DFT results

InS3Y (No. 11) by r²SCAN -> lowest r2SCAN phonon frequency among zone-center optical and cell-doubling modes 31 1/cm
orthorhombic perovskite bismuth indate (No. 33) by r²SCAN -> lowest r2SCAN phonon frequency among zone-center optical and cell-doubling modes 45 1/cm
Zn2InSbO6 (R3) by r²SCAN -> lowest r2SCAN phonon frequency among zone-center optical and cell-doubling modes 82 1/cm
Hg2In2S (No. 166) by r²SCAN -> lowest r2SCAN phonon frequency among zone-center optical and cell-doubling modes 25 1/cm
indium gallium zinc oxide (No. 160) by r²SCAN -> lowest r2SCAN phonon frequency among zone-center optical and cell-doubling modes 48 1/cm
In2O6SnZn (No. 146) by r²SCAN -> lowest r2SCAN phonon frequency among zone-center optical and cell-doubling modes 83 1/cm
AgCuZnSnTe4 (I-4), element: Cu by r²SCAN -> lowest r2SCAN phonon frequency among zone-center optical and cell-doubling modes 32 1/cm